{"formula": "InGaZnO₄ in the amorphous phase", "case": "Ga atom (bonded to 4 O at 1.81 to 1.85 Å), defect-free, melt-quenched sample 7", "xc": "LAK on r2SCAN geometries", "remark": "such values missed their lab check; a learned potential made the glass", "⁷¹Ga C_Q [MHz]": -15.7}
{"formula": "amorphous phase of In-Ga-Zn-O with 1:3:2 cation stoichiometry", "case": "Ga atom (bonded to 4 O; 3.48 Å from the defect) at interstitial H (charge +1; as a hydroxyl; nearest metals Ga at 2.3 Å, Zn at 2.4 Å, Zn at 2.7 Å, Zn at 2.7 Å and Ga at 3.2 Å)", "xc": "r²SCAN", "remark": "such values missed their lab check; a learned potential made the glass; the sign means little, as η is near 1", "⁷¹Ga C_Q [MHz]": -20.3, "asymmetry parameter of the nuclear quadrupole interaction": 0.95}
{"formula": "Ga₂O₃ in the amorphous phase", "case": "Ga atom (bonded to 4 O and 1 H; to 5 O without the defect; 2.17 Å from the defect) at interstitial H (charge -1; as H on metal; nearest metals Ga at 1.6 Å, Ga at 2.2 Å, Ga at 2.5 Å, Ga at 2.6 Å and Ga at 3.2 Å)", "xc": "LAK on r2SCAN geometries", "remark": "such values missed their lab check; a learned potential made the glass; usually not the lowest form at this charge; includes a lasting rearrangement of the glass", "⁷¹Ga C_Q [MHz]": 19.6}